baddeleyite-type hafnium oxide, migration of the ruthenium interstitial, path: the lowest for long-range travel within one plane, charge +1 by DFT (r2SCAN) (remark: not checked against measurements) -> migration barrier 3.21 eV, migration volume (positive if pressure raises the barrier) 14.3 Å³
aluminum self-interstitial diffusion along a symmetrical Σ5 (310)/[001] tilt boundary in CsCl-structured NiAl by RPBE (remark: not checked against measurements; a path might leave an antisite behind; may depend on the cell's width) -> migration barrier (along [1-30]) 2.32 eV
aluminum adatom on the aluminum-terminated (111) face of C15-phase Al$_{2}$Sc, without reconstruction, thermodynamically most stable termination by RPBE (remark: the same calculation in r2SCAN missed its lab check on pure metals' adatoms) -> migration barrier 0.68 eV, activation energy of diffusion, formation plus migration (stoichiometric crystal at 300 °C) 1.48 eV
CuAl (C2/m), Cu vacancy, cell with β = 125° by DFT (r2SCAN) (remark: this method missed its lab check on diffusion in compounds) -> migration barrier (along a) 1.47 eV, activation energy of diffusion, formation plus migration (along a, stoichiometric crystal at 300 °C) 1.88 eV, migration barrier (along b) 1.47 eV, activation energy of diffusion, formation plus migration (along b, stoichiometric crystal at 300 °C) 1.88 eV
diffusion of the interstitial H along the Σ9 (221)[1-10] symmetric tilt grain boundary in diamond-cubic Si, charge state of the defect: +1 by DD-PBE0 (remark: not checked against measurements; no finite-size charge correction) -> migration barrier (along [1-10]) 0.66 eV, migration barrier (along [11-4]) 0.78 eV, migration barrier in the easiest direction minus the bulk's 0.20 eV
Pd2Si (P-62m), Pd on Si's site paired with one Si vacancy by DFT (PBEsol) (remark: the same calculation in r2SCAN missed its lab check on diffusion in compounds; may not be converged with the cell's size; the crystal distorts easily, so it may depend on the cell) -> migration barrier (along c) 0.28 eV, activation energy of diffusion, formation plus migration (along c, stoichiometric crystal at 300 °C) 3.67 eV
orthorhombic iridium monosilicide (Pnma, #62), silicon vacancy (VSi) by RPBE (remark: the same calculation in r2SCAN missed its lab check on diffusion in compounds; the perfect crystal would probably distort at 0 K; a lower path may exist; the crystal distorts easily, so it may depend on the cell) -> migration barrier (along a) 1.42 eV, migration barrier (along c) 1.42 eV
cubic niobium (Im$\bar{3}$m, #229), migration of the boron interstitial, path: the lowest for long-range travel by RPBE (remark: an unconfirmed saddle) -> migration barrier 0.88 eV
orthorhombic titanium disilicide (Fddd, #70), migration of the iron interstitial, lattice parameters a < b < c by optB86b-vdW on r²SCAN geometries (remark: not checked against measurements) -> migration barrier (in all three dimensions) 1.55 eV, solution energy at the highest saddle (against bulk Fe) 2.74 eV
TiC (Fm-3m), Ni migration by the vacancy mechanism, on C's site, paired with a vacancy of C by DFT (r2SCAN) (remark: not checked against measurements; activation energies built on it missed their lab check) -> migration barrier (in all three dimensions) 2.35 eV, top of the highest hop in which the guest moves (above the lowest guest-vacancy pair) 0.24 eV
the Hf vacancy on Si-terminated C49 HfSi2(021), ideal cut by DFT (PBEsol) (remark: the same calculation in r2SCAN missed its lab check on pure metals' adatoms; its lowest form is Si vacancy plus Hf vacancy plus Si adatom; a lower path may exist; a lower form of the defect may exist; another, rearranged cut of this plane is lower; this ideal face wouldn't be stable in equilibrium) -> migration barrier (along [100]) 2.96 eV, activation energy of diffusion, formation plus migration (along [100], stoichiometric crystal at 300 °C) 4.02 eV, migration barrier counted from the lowest metastable state on its path (along [100]) 2.32 eV, saddle-point energy relative to the unreconstructed defect (along [100]) 2.53 eV, migration barrier (across [100]) 3.56 eV, activation energy of diffusion, formation plus migration (across [100], stoichiometric crystal at 300 °C) 4.62 eV
the Al vacancy on Al/Ti-terminated L10 TiAl(101), ideal cut by RPBE (remark: the same calculation in r2SCAN missed its lab check on pure metals' adatoms; its lowest form is Ti vacancy plus Ti on Al's site; a lower path may exist; uses lower magnetic states in which it wasn't relaxed) -> migration barrier (along [010]) 0.89 eV, activation energy of diffusion, formation plus migration (along [010], stoichiometric crystal at 300 °C) 2.25 eV, migration barrier counted from the lowest metastable state on its path (along [010]) 0.82 eV, migration barrier (across [010]) 2.82 eV, activation energy of diffusion, formation plus migration (across [010], stoichiometric crystal at 300 °C) 4.18 eV, migration barrier counted from the lowest metastable state on its path (across [010]) 2.75 eV
hexagonal tantalum nitride (P$\bar{6}$m2, #187), vacancy-mediated migration of silicon, substitutional on the Ta site, paired with V_Ta by optB86b-vdW on r²SCAN geometries (remark: not checked against measurements; a structure wasn't relaxed in its final electronic state; activation energies built on it missed their lab check) -> migration barrier (within the (001) plane) 3.69 eV, upper bound on the migration barrier (in all three dimensions) 4.72 eV, top of the highest hop in which the guest moves (above the lowest guest-vacancy pair) 3.69 eV
V_Zr on the Si/Zr-terminated (001) surface of CrB-type ZrSi, bulk-truncated surface by DFT (r2SCAN) (remark: this method missed its lab check on pure metals' adatoms; a lower path may exist; uses lower magnetic states in which it wasn't relaxed; this ideal face wouldn't be stable in equilibrium) -> migration barrier (across [100]) 3.88 eV, activation energy of diffusion, formation plus migration (across [100], stoichiometric crystal at 300 °C) 4.51 eV
RhSi (P213), Rh vacancy by DFT (PBEsol) (remark: the same calculation in r2SCAN missed its lab check on diffusion in compounds) -> migration barrier 2.87 eV, activation energy of diffusion, formation plus migration (stoichiometric crystal at 300 °C) 4.18 eV
Ir (Fm-3m), La migration by the vacancy mechanism, on Ir's site, paired with a vacancy of Ir by optB86b-vdW on r²SCAN geometries (remark: not checked against measurements) -> migration barrier (in all three dimensions) 2.38 eV, top of the highest hop in which the guest moves (above the lowest guest-vacancy pair) 2.38 eV
cubic titanium nitride (Fm$\bar{3}$m, #225), migration of the ruthenium interstitial by HSE06 on r²SCAN geometries (remark: not checked against measurements; a hybrid on so coarse a k-mesh is unreliable in a metal) -> migration barrier (in all three dimensions) 0.74 eV
diamond-cubic germanium, migration of the zinc interstitial, path: the lowest for long-range travel, charge +2 by DFT (PBEsol) -> migration barrier 0.21 eV
tetragonal HfAl$_{3}$ (I4/mmm, #139), Al-Hf divacancy, D0_22 structure by DFT (r2SCAN) (remark: this method missed its lab check on diffusion in compounds) -> migration barrier (in the basal plane) 1.49 eV, activation energy of diffusion, formation plus migration (in the basal plane, stoichiometric crystal at 300 °C) 5.43 eV
V_Si on Si-terminated C49-ZrSi$_{2}$(021), bulk-truncated surface by RPBE (remark: the same calculation in r2SCAN missed its lab check on pure metals' adatoms; another, rearranged cut of this plane is lower; this ideal face wouldn't be stable in equilibrium) -> migration barrier (along [100]) 0.86 eV, activation energy of diffusion, formation plus migration (along [100], stoichiometric crystal at 300 °C) 1.26 eV, migration barrier counted from the lowest metastable state on its path (along [100]) 0.66 eV, migration barrier (across [100]) 1.70 eV, activation energy of diffusion, formation plus migration (across [100], stoichiometric crystal at 300 °C) 2.09 eV
cubic cobalt disilicide (Fm$\bar{3}$m, #225), migration of the nickel interstitial by optB86b-vdW on r²SCAN geometries (remark: not checked against measurements) -> migration barrier (in all three dimensions) 2.74 eV, solution energy at the highest saddle (against bulk Ni) 2.07 eV
cubic hafnium nitride (Fm$\bar{3}$m, #225), vacancy-mediated migration of silver, substitutional on the Hf site, paired with V_Hf by optB86b-vdW on r²SCAN geometries (remark: not checked against measurements; activation energies built on it missed their lab check) -> migration barrier (in all three dimensions) 3.62 eV, top of the highest hop in which the guest moves (above the lowest guest-vacancy pair) 0.51 eV
isolated Rh adatom on an (100)-oriented fcc Rh surface, unreconstructed surface, larger 175-site supercell by DFT (PBEsol) (remark: the same calculation in r2SCAN missed its lab check) -> migration barrier 1.00 eV
diffusion of the interstitial C along the Σ5 (310)[001] symmetric tilt grain boundary in L12 Al3Sc by DFT (PBEsol) (remark: not checked against measurements) -> migration barrier (along [001]) 1.21 eV, migration barrier (along [1-30]) 1.92 eV, migration barrier in the easiest direction minus the bulk's -0.69 eV, migration barrier in the easiest direction minus the bulk's, plus the segregation energy -1.51 eV